Computed values

| compound | theory | remark | result |
|---|---|---|---|
| α-NaFeO2-type SrHfN2 | r2SCAN+rVV10 | - | E_f -1.7 eV per atom |
| trigonal lanthanum oxyselenide (01-11)/monoclinic bismuth vanadate (11-1) | r2SCAN+rVV10 with HSE06 band edges | - | valence band lineup (film measured from the substrate) 1.56 eV; conduction band lineup (film measured from the substrate) 1.68 eV |
| orthorhombic Sr2GeSe4(010) with a tetragonal zirconium silicon selenide (001) overlayer, coincidence cell 2 | r2SCAN+rVV10 with HSE06 band edges | this method failed a lab check: a barrier's change between two metals on one substrate | n-type Schottky barrier 2.17 eV; p-type Schottky barrier 0.460 eV |
| tetragonal InPS4(100) with a cubic SrHg(100) overlayer | r2SCAN+rVV10 with HSE06 band edges | this method failed a lab check: a barrier's change between two metals on one substrate | n-type Schottky barrier 1.35 eV; p-type Schottky barrier 2.12 eV |
| film of cubic neodymium monoselenide (100) on cubic lead titanate (100) | r2SCAN+rVV10 | - | minimum atom–atom distance between film and substrate 2.32 Å; interface dipole Δ -1.15 eV |
| boron phosphide (001)/hafnium disilicide interface | r2SCAN with HSE06 band edges | this method failed a lab check: a barrier's change between two contacts on one III–V crystal; this method failed a lab check: a barrier's change between two nitrides or other such compounds on Si or Ge | n-type Schottky barrier 1.13 eV; p-type Schottky barrier 0.813 eV |
| film of rhombohedral trinickel diselenide (10-11) on cubic iron(II,III) oxide (100) | r2SCAN+rVV10 | - | W_sep 1.24 J/m2; minimum atom–atom distance between film and substrate 2.48 Å; CPD 0.807 eV |
| K0.5Na0.5Nb0.75Sb0.25O3/calcium stannate, pseudomorphic on BiAl0.25Sc0.75O3(001) | a dielectric-dependent hybrid + spin-orbit coupling | - | valence band lineup (first layer measured from the second layer) 0.675 eV; calculated bandgap of the first layer 3.29 eV; calculated bandgap of the second layer 4.93 eV |
| film of cubic VIr3(100) on cubic lanthanum monosulfide (100) | r2SCAN+rVV10 | - | W_sep 2.64 J/m2; minimum atom–atom distance between film and substrate 2.64 Å; CPD 3.14 eV |
| film of hexagonal lanthanum(0001) on hexagonal lanthanum fluoride selenide (0001) | r2SCAN+rVV10 | this method failed a lab check: work of separation | W_sep 1.47 J/m2 |
| Al(001) on YOF(0001) (rhombohedral oxyfluoride structure) | r2SCAN+rVV10 with HSE06 band edges | - | n-type Schottky barrier 2.29 eV |
| film of monoclinic Pt5Se4(001) on hexagonal ruthenium(0001) | r2SCAN+rVV10 | - | W_sep 2.52 J/m2; minimum atom–atom distance between film and substrate 2.45 Å; CPD 0.262 eV |